Compound	Symmetry	Case	Functional	Remark	Result
Hf2TiNbSi8	C222	neutral Nb-on-Hf antisite, 36-atom cell	optPBE-vdW	-	D(E) averaged from about 0.4 eV below to about 0.4 eV above EF 0.267 states/eV per atom
In2Ag2STeSe2	No. 5	-	PBEsol	-	G_Hill 14.74 GPa; Young's modulus E in the Hill approximation 40.39 GPa; highest zone-center phonon frequency of the computed cell 290.3 cm-1; mixing energy relative to Ag2In2STe3 and Ag2In2SSe3 in the C2 structure 2.991 meV/atom; polycrystalline Poisson's ratio ν (Hill average) 0.370; polycrystalline longitudinal elastic wave velocity vl 3.530 km s⁻¹
ZrNiAuAl	-	(10-10) film, about 11 Å thick, with Pd for the outermost Au	HSE06	-	work function φ 3.56 eV
GaAl3Cd4As4S4	No. 160	-	r2SCAN	-	E_form -0.73 eV per atom
Re6Cs4Se13	No. 15	-	r2SCAN	-	unit-cell edge length a 10.49 angstrom; b-axis length 17.97 angstrom; c-axis length 14.35 angstrom; β angle of the conventional unit cell 101.0 degrees
Ag2YMg	No. 123	-	HSE12s	-	cell volume per atom 21.7 Å^3/atom
AgRaPoF	No. 129	(101) slab, 8.4 Å thick layer	PBEsol	-	VBM depth below vacuum 2.57 eV
D03 Ta3W	-	-	optB88-vdW	doubtful	optical reflectivity at a wavelength of 589 nm 50.21 %; optical constant n at 589 nm 3.125; imaginary part of the refractive index at 589 nm 2.844; imaginary part of the refractive index at 193 nm 3.118
Ga5In2As2Sb5	No. 44	P substituting for As, 1 of 4 replaced	PBEsol	-	energy of substitution 0.02 eV
Ru3WTa4	No. 139	-	SCAN+rVV10	-	D(E) averaged from about 0.4 eV below to about 0.4 eV above EF 0.803 states/eV per atom
Y2Zn6Ge3	P-62m	(10-10) surface, 6.5 Å film	r2SCAN	-	work function φ 3.70 eV
Pt3RhRu4	No. 99	(110) slab, 3.8 Å thick layer	LDA	-	work function φ 5.34 eV
AuPd2RhSc4	No. 166	-	HSE06	-	D(E) averaged from about 0.4 eV below to about 0.4 eV above EF 0.475 states/eV per atom
Cu2ZnGeS2Te2	Fmm2	-	WC	-	D(E) averaged from about 0.4 eV below to about 0.4 eV above EF 0.153 states/eV per atom
CaMg4Sn3	P4/mmm	-	PBEsol	-	D(E) averaged from about 0.4 eV below to about 0.4 eV above EF 0.275 states/eV per atom
MgAg2GeS4	I-4	(100) surface, 8.5 Å film	HSE06	-	E_surf 0.57 J m-2
Bi2Se2Te	No. 160	2D sheet, 2L	PBEsol+D3(BJ)	doubtful	VBM depth below vacuum 5.02 eV
1T-tantalum disulfide	No. 164	Sn substituting for Ta, 1 of 18 replaced	r²SCAN+D3(BJ)	doubtful: the cells may differ in a second way, such as a distortion that only some of them made, so their differences needn't come from the stated change	D(E) averaged from about 0.4 eV below to about 0.4 eV above EF 0.420 states/eV per atom
MoTiC	No. 109	(110) slab, 4.5 Å thick layer	r2SCAN	-	E_surf 2.82 J m-2
Bi3ScSe6	No. 11	-	HSE06	-	calculated lowest direct band-gap energy E_dir 1.427 eV; harmonic mean of the directional hole effective masses 0.774 m₀
CoIrGe4	No. 123	In substituting for Ir, 1 of 4 replaced	r2SCAN	-	energy of substitution 2.08 eV
Au3Mn	No. 194	(0001) slab, 11.7 Å thick layer	rev-vdW-DF2	not the ground state	D(E) averaged from about 0.2 eV below to about 0.2 eV above EF 0.472 states/eV per atom; largest local magnetic moment (spin contribution) 4.076 Bohr magnetons
In3Ga3PSb5	Cm	Hg substituting for In (next to 1 P and 3 Sb), 1 in 9	r2SCAN	-	energy of substitution 0.93 eV
HgK2Cl4	No. 12	(010) slab, 4.2 Å thick layer	r2SCAN	-	electron affinity (EA) 3.40 eV
Ba2Rb2AsSb	No. 99	-	evGW0@r²SCAN	-	calculated electronic band gap 1.52 eV
LaAlWO6	P312	-	SCAN+rVV10	doubtful	harmonic mean of the directional hole effective masses 1.519 m₀
Ir2AuTe4	Fd-3m	neutral Te vacancy, 56-atom cell, from the pure elements	HSE06	doubtful: it includes the strain energy of another functional's geometry	defect formation enthalpy ΔHf 2.83 eV
cubic rubidium hexafluorotitanate	-	S substituting for F, 1 of 24 replaced	HSE06	-	calculated ε(lowest unoccupied) − ε(highest occupied) 2.351 eV; total magnetic moment per cell 1 Bohr magnetons
Sc3BC3	P4/mmm	(110) surface, 11.7 Å film	r2SCAN	-	average nearest-neighbor distance 1.876 angstrom; vertical distance between the film's topmost and bottommost nuclei 9.611 angstrom; shortest interatomic contact 1.450 angstrom
Ni2GaGe2	Pmmn	(010) surface, 8.2 Å film	HSE06	doubtful: it includes the strain energy of another functional's geometry	E_surf 0.88 J m-2
Ru2Sr2As2N	No. 12	Sb substituting for As, 1 of 8 replaced	r2SCAN	-	D(E) averaged from about 0.4 eV below to about 0.4 eV above EF 0.480 states/eV per atom
HgRhIr2La2	No. 12	-	PBEsol+DMFT	-	largest screened d-shell local moment in the paramagnetic phase 0.065 Bohr magnetons; largest equal-time local magnetic moment of any d shell 1.205 Bohr magnetons